DFT results

Na2RbBO3 (space group Pmmn), Si_B, 1 in 4 | r2SCAN | cell parameter a 5.712 Å | length of lattice vector b 6.237 Å | c-axis lattice parameter 5.589 Å | avg. dopant–NN distance (3 neighbors) 1.625 Å | ΔV_atom/V_atom 4.719 %
CoMoTi (space group Ima2), (010) facet, 8.8 Å film | LDA | E_vac − E_F 3.42 eV
SnSi3 (space group P2/m), (100) surface, 5.7 Å film, hydrogen-capped | PBEsol | CBM depth below vacuum 3.64 eV
SnSrN2 (space group P4/nmm), (100) facet, 6.0 Å film | HSE03 | CBM depth below vacuum 3.76 eV
VTiGeSi3 (space group C2), (100) facet, 4.2 Å film | PBE | ⟨d_NN⟩ 2.506 Å | extent of the slab's atomic coordinates along the surface normal 2.712 Å | shortest interatomic distance d_min 2.475 Å
Ni3CoSi4 (space group P21/m), (001) facet, 7.7 Å film | MACE-MPA-0 (machine-learned potential) | surface energy γ 1.78 J/m^2
Al2AsBi (space group R3m), (11-20) surface, 8.5 Å film | PBE+D3(BJ) | CBM depth below vacuum 4.01 eV
CoNiSi4 (space group P4/nmm) | PET-OMat-S (machine-learned potential) | heat of formation -0.42 eV atom⁻¹
ordered PbSe0.5S0.5 (space group P4/mmm) | HSE06 (remark: doubtful: it includes the strain energy of another functional's geometry) | enthalpy of mixing ΔH_mix from the Fm-3m end members PbS and PbSe 11.70 meV/atom
MoWMgCaO8 (space group I-4) | PBE | heat of formation -2.42 eV atom⁻¹
GaIn2Sc3N6 (space group P3m1) | r2SCAN (remark: doubtful: it includes the strain energy of another functional's geometry) | heat of formation -1.07 eV atom⁻¹
ordered Mg0.4Zn0.6S (space group R3m), (11-20) facet, 5.8 Å film | WC | CBM depth below vacuum 3.01 eV
PdNi, (100) film, about 13 Å thick ({111} on the underlying cubic axes), with Cu for the outermost Pd | PBEsol | net spin moment 0.43 Bohr magnetons per atom
Ga2In3P2As3 (space group R3m) | PET-OMat-S (machine-learned potential) | bulk elastic modulus 55 GPa
RuCoNi3Al5 (space group Amm2) | PET-OMat-S (machine-learned potential) | volume 12.3 Å³/atom
YTaO4 (yttrium tantalate) (space group I-4m2), (100) facet, 4.0 Å film | HSE06 | calculated band-gap energy 5.89 eV [measured: bulk YTaO4 (phase not stated): optical gap 5.0 eV (luminescence excitation spectrum)]
InMnNi2 (space group Fm-3m), (110) facet, 6.4 Å film | PBEsol | net spin moment 1.10 Bohr magnetons per atom
ordered Cd0.75Zn0.25Se (space group P-43m), S_Se, 1 in 16 | PBEsol | substitution energy -0.15 eV
InMo3Se3 (space group P63/m) | MACE-MPA-0 (machine-learned potential) | heat of formation -0.45 eV atom⁻¹
BiSb3STe5 (space group Cm) | PBE+D3(BJ) | density 6.780 g/cm^3 | ⟨d_NN⟩ 2.989 Å | mean separation ⟨d⟩ between sulfur and its 6 closest neighbors 2.912 Å
ordered GaSe0.625S0.375 (space group Cm) | PBE0@PBE | calculated largest gap near E_F 2.506 eV | calculated energy gap between occupied and unoccupied states 2.506 eV
IrTiO4 (space group Cmmm), (010) facet, 12.9 Å film | LDA | E_vac − E_F 6.15 eV
Zr7HfC6N2 (space group C2/m) | PBE | volume 12.8 Å³/atom
Sn6Ge8SiC5 (space group Pm) | PBEsol | density 5.764 g/cm^3 | ⟨d_NN⟩ 2.218 Å | cell parameter a 6.690 Å | length of lattice vector b 3.761 Å | c-axis lattice parameter 15.98 Å | cell angle beta (conventional cell) 98.08 deg